Calculated properties

the aqueous cleavage of the Si-N bond of SiH3-NHSiH3 (a cluster model of hydrogen-rich nitride or polysilazane) by H3PO4, 3 further explicit waters, etchant at 1 mol/L, associative path by ωB97M-V/SMD//B3LYP-D4 (remark: this method missed its lab check; no saddle was found, so a constrained structure stands in for it) -> Gibbs free energy of the first transition state (Si-O bond formation) relative to the separated reactants at 25 °C 54.0 kJ/mol
HF₂⁻ attack on an In(OH)F(H₂O)-NHIn(OH)₂(H₂O) cluster representing InN with In–N bond rupture in aqueous medium, 3 added explicit waters, c(etchant) = 1 mol/L, via initial addition of the new group to the metal by PBE0-D3(BJ)/SMD//B3LYP-D4 (remark: this method missed its lab check; includes the metal's uptake of water; the metal may hold too few waters; forms with a further bridge, which can be much lower, were left out) -> Gibbs energy at 25 °C of transition state 1 (In–F formation with In–O scission) with respect to the infinitely separated reactants -4.4 kJ/mol
Si-O bond hydrolysis of Si(OH)₃-OH with H₂SO₄ assistance in aqueous medium, explicit solvation by 3 extra waters, 1 molar etchant in preassociated form, associative channel by ωB97M-V/C-PCM//B3LYP-D4 (remark: this method missed its lab check; in ωB97M-V/SMD it lies below a neighboring minimum, so is no barrier from that side) -> first transition-state free energy with respect to infinitely separated reactants (silicon–oxygen bond formation and hydrogen transfer, 25 °C) 46.1 kJ/mol, Gibbs free energy of the second transition state (H transfer) relative to the separated reactants at 25 °C 47.2 kJ/mol
wet-etch step in which aqueous F⁻ breaks the Si-O bond of the SiO₂ cluster model SiF₃-OSiH₃, microsolvated by 6 extra waters, 1 mol/L etchant, associative route by ωB97M-V/C-PCM//B3LYP-D4 (remark: this method missed its lab check; no saddle was found, so a constrained structure stands in for it) -> Gibbs free energy of the first transition state (Si-F bond formation) relative to the separated reactants at 25 °C 28.8 kJ/mol
hydrolytic cleavage of the Si-O linkage of Si(CH₂OH)(OH)₂-OSiH₃ by H₃O⁺(aq) (cluster model, low-k film or silane monolayer), microsolvated by 3 extra waters, 1 mol/L etchant, associative route by PBE0-D3(BJ)/SMD//B3LYP-D4 (remark: this method missed its lab check; in ωB97M-V/SMD it lies below a neighboring minimum, so is no barrier from that side; probably too high, as the hydronium must stay beside the bond) -> free energy of activation from the separated reactants to the first transition state at 25 °C (Si–O bond formation with 2 hydrogen transfers) 77.0 kJ/mol, ΔG‡ of the second TS (Si–O scission with H transfer, 25 °C) measured from the separated reactants 73.8 kJ/mol
SiHF₂-SiH₃ silicon model cluster with its Si-Si bond oxidized by H₂O₂ + F⁻ in aqueous solution, 3 extra explicit H2O, preassociated etchant at 1 mol/L, multistep oxidation by DLPNO-CCSD(T)/CBS//B3LYP-D4 plus ωB97M-V/SMD solvation (remark: this method missed its lab check; no saddle was found, so a constrained structure stands in for it) -> Gibbs free energy of the first transition state (Si-O bond formation) relative to the separated reactants at 25 °C 19.1 kJ/mol
aqueous oxidation of the Si-Si bond of SiH2-SiH2 in the ring SiH2(SiH2)4 (a cluster model of amorphous silicon) by H2O2, 3 additional explicit water molecules, 1 M etchant, stepwise oxidation by PBE0-D3(BJ)/SMD//B3LYP-D4 (remark: this method missed its lab check; in ωB97M-V/SMD it lies below a neighboring minimum, so is no barrier from that side) -> free energy of activation from the separated reactants to the first transition state at 25 °C (Si–O bond formation with 2 hydrogen transfers) 91.1 kJ/mol
aqueous cleavage of the Si-O bond of Si(OH)3-OC2H5 (a cluster model of deposited SiO2) by water (helped by H3PO4), microsolvated by 3 extra waters, 1 mol/L etchant, associative route by PBE0-D3(BJ)/SMD//B3LYP-D4 (remark: this method missed its lab check; in ωB97M-V/SMD it lies below a neighboring minimum, so is no barrier from that side) -> first transition-state free energy with respect to infinitely separated reactants (silicon–oxygen bond formation and hydrogen transfer, 25 °C) 59.7 kJ/mol, ΔG(TS3, Si–O cleavage) vs. separated reactants at 25 °C 65.7 kJ/mol
reaction of NbO(OH)₂-NHNbO(OH)₂ (a model cluster for the oxidized niobium nitride surface) with H₂O₂ in water that breaks the Nb–N bond without O–O cleavage, 3 added explicit waters, c(etchant) = 1 mol/L, via initial addition of the new group to the metal by ωB97M-V/C-PCM//B3LYP-D4 (remark: this method missed its lab check; in ωB97M-V/SMD it lies below a neighboring minimum, so is no barrier from that side; includes the metal's uptake of water; the metal may hold too few waters; forms with a further bridge, which can be much lower, were left out) -> Gibbs free energy of the first transition state (Nb-O bond formation) relative to the separated reactants at 25 °C -93.0 kJ/mol
aqueous cleavage of the Si-N bond of the silicon-rich nitride cluster model Si(SiH₃)₂(NH₂)-NHSiH₃ by HF₂⁻, microsolvated by 3 extra waters, 1 mol/L etchant, associative route by ωB97M-V/C-PCM//B3LYP-D4 (remark: this method missed its lab check; in ωB97M-V/SMD it lies below a neighboring minimum, so is no barrier from that side) -> Gibbs free energy of the first transition state (Si-F bond formation) relative to the separated reactants at 25 °C 44.9 kJ/mol, free energy of the third activated complex (H transfer) relative to the sum of the individual reactant free energies at 25 °C 17.1 kJ/mol
OH⁻ attack on the Ge-Ge bond of Ge(OH)-Ge in water, at a corner site of a ten-atom Ge cluster capped with H that models a Ge(111) surface, direct mechanism with no adduct intermediate, 3 additional explicit waters, etchant concentration 1 mol/L by PBE0-D3(BJ)/SMD//B3LYP-D4 (remark: this method missed its lab check; the vibrations don't confirm a saddle) -> free energy of TS1 (forming Ge-O, breaking Ge-Ge) relative to isolated reactants at 25 °C 73.6 kJ/mol
oxidation of the Si–Si bond in the silicon cluster model SiF₃-SiH₂SiH₃ by HO₂⁻ in aqueous solution, 3 additional explicit water molecules, 1 M etchant, stepwise oxidation by PBE0-D3(BJ)/SMD//B3LYP-D4 (remark: this method missed its lab check; no saddle was found, so a constrained structure stands in for it) -> first transition-state free energy with respect to infinitely separated reactants (silicon–oxygen bond formation and hydrogen transfer, 25 °C) 23.2 kJ/mol
Ga–As bond cleavage in GaCl₂(H₂O)-AsH₂ (a cluster model of GaAs) by HBr in aqueous solution, microsolvated by 3 additional H2O, c(preassociated etchant) = 1 mol/L, entering ligand first adds to the metal center by LC-ωPBE-D3(BJ)/SMD//B3LYP-D4 (remark: this method missed its lab check; includes the metal's uptake of water; the metal may hold too few waters) -> G_rel(TS1) for Ga-Br formation, Ga-O scission and H transfer (T = 25 °C, separated reactants = 0) 38.4 kJ/mol, relative Gibbs energy of intermediate 1 (bond intact, new group other than H2O on the metal center, 25 °C, separated reactants = 0) -12.4 kJ/mol, Gibbs free energy of the second transition state (H transfer) relative to the separated reactants at 25 °C 21.4 kJ/mol
Si–Si bond cleavage by aqueous NH₂O⁻ at the (100)-like SiF₂-Si edge site of the H-terminated Si10 cage cluster, microsolvated by 3 extra waters, 1 mol/L etchant, associative route by ωB97M-V/C-PCM//B3LYP-D4 (remark: this method missed its lab check; no saddle was found, so a constrained structure stands in for it) -> Gibbs free energy of the first transition state (Si-O bond formation) relative to the separated reactants at 25 °C 31.9 kJ/mol, Gibbs energy of the fourth transition state relative to the separated reactants (Si-Si breaks, 25 °C) -56.9 kJ/mol
In(OH)₂(H₂O)-OGa(OH)₂(H₂O) cluster (model of an In-, Ga-, Zn- or Sn-based oxide such as IGZO or ITO) undergoing In-O bond cleavage by HCl in aqueous solution, microsolvated by 3 additional H2O, c(preassociated etchant) = 1 mol/L, entering ligand first adds to the metal center by PBE0-D3(BJ)/SMD//B3LYP-D4 (remark: this method missed its lab check; includes the metal's uptake of water; the metal may hold too few waters; forms with a further bridge, which can be much lower, were left out) -> Gibbs free energy of the first transition state (In-Cl bond formation) relative to the separated reactants at 25 °C -54.9 kJ/mol, ΔG_PC relative to isolated reactants (T = 25 °C) -82.2 kJ/mol
aqueous oxidation of the Si-Si bond of Si(OH)-Si at a corner of a ten-atom cage cut from silicon and capped with H, as on a (111) face (a cluster model of silicon) by H2O2 with F⁻, 3 extra explicit H2O, preassociated etchant at 1 mol/L, multistep oxidation by r2SCAN-D4/SMD//B3LYP-D4 (remark: this method missed its lab check; in ωB97M-V/SMD it lies below a neighboring minimum, so is no barrier from that side) -> first transition-state free energy with respect to infinitely separated reactants (silicon–oxygen bond formation and hydrogen transfer, 25 °C) 51.1 kJ/mol